DFT results

## ordered Hf₀.₂₅Zr₀.₂₅Ti₀.₅N (space group No. 47), biaxial ε_∥ = -2.4%, (100) plane
DFT-PBEsol results
volume: 10 A^3/atom

## Co4AlGe3 (space group R3)
DFT-PBEsol results
heat of formation: -0.3 eV/atom

## CuC₂N₂Se₂, sheet, lattice parameters set to CuC₂N₂S₂ values
PW91 results
workfunction: 5.2 eV

## Mg₄CI₄ (space group No. 139)
DFT-PBEsol results
computed lowest direct band-gap energy E_dir: 0.529 eV